DFT-PBE gives a (110) slab of CsCl-type ruthenium aluminide (d_slab = 8.4 Å) a density of states within about 0.2 eV of the Fermi energy of 0.885 states/eV per atom.